According to r2SCAN+rVV10, TaSe2 in C2/m has a weighted surface energy of the Wulff shape of 0.37 J m-2, a Wulff area fraction of the main facet family of 46 %, a Wulff shape flatness of 2.35, an equilibrium crystal shape (ECS) elongation of 1.08, a sphericity Ψ of the equilibrium particle shape of 0.80 and a formation energy at a particle size of 5 nm of -0.842 eV/atom. According to r2SCAN, Zn₂Ti₅N₄ in #164 has a weighted surface energy of the Wulff shape of 1.43 J m-2, a Wulff area fraction of the main facet family of 65 %, a Wulff shape flatness of 1.27, an equilibrium crystal shape (ECS) elongation of 1, a sphericity Ψ of the equilibrium particle shape of 0.85 and a formation energy at a particle size of 5 nm of -1.344 eV/atom. According to r2SCAN+rVV10, CsGaTe₂ in #140 has a weighted surface energy of the Wulff shape of 0.28 J m-2, a Wulff area fraction of the main facet family of 43 %, a Wulff shape flatness of 1, an equilibrium crystal shape (ECS) elongation of 1.22, a sphericity Ψ of the equilibrium particle shape of 0.95 and a formation energy at a particle size of 5 nm of -0.782 eV/atom. According to r2SCAN+rVV10, Cs₃Ga₃Te₂S₄ in #15 has a weighted surface energy of the Wulff shape of 0.22 J m-2, a Wulff area fraction of the main facet family of 36 %, a Wulff shape flatness of 1.14, an equilibrium crystal shape (ECS) elongation of 2.43, a sphericity Ψ of the equilibrium particle shape of 0.82 and a formation energy at a particle size of 5 nm of -1.043 eV/atom. At the r2SCAN+rVV10 level, SnGe₂S₅ in #92 shows a weighted surface energy of the Wulff shape of 0.28 J m-2, a Wulff area fraction of the main facet family of 90 %, a Wulff shape flatness of 1.2, an equilibrium crystal shape (ECS) elongation of 1, a sphericity Ψ of the equilibrium particle shape of 0.87 and a formation energy at a particle size of 5 nm of -0.348 eV/atom. At the r2SCAN level, orthorhombic-I ZrO₂ shows a weighted surface energy of the Wulff shape of 1.29 J m-2, a Wulff area fraction of the main facet family of 89 %, a Wulff shape flatness of 1, an equilibrium crystal shape (ECS) elongation of 1.02, a sphericity Ψ of the equilibrium particle shape of 0.88 and a formation energy at a particle size of 5 nm of -3.603 eV/atom. When ZrO2 (amorphous) is measured, the mean surface energy is 0.5 J/m² (surface in air, drop solution calorimetry). At the r2SCAN level, Al2SiO5 in Pnnm shows a weighted surface energy of the Wulff shape of 0.97 J m-2, a Wulff area fraction of the main facet family of 69 %, a Wulff shape flatness of 1.15, an equilibrium crystal shape (ECS) elongation of 1.55, a sphericity Ψ of the equilibrium particle shape of 0.82 and a formation energy at a particle size of 5 nm of -3.111 eV/atom. According to r2SCAN+rVV10, Ba₃GeO in #167 has a weighted surface energy of the Wulff shape of 0.62 J m-2, a Wulff area fraction of the main facet family of 50 %, a Wulff shape flatness of 1.08, an equilibrium crystal shape (ECS) elongation of 1, a sphericity Ψ of the equilibrium particle shape of 0.93 and a formation energy at a particle size of 5 nm of -1.408 eV/atom.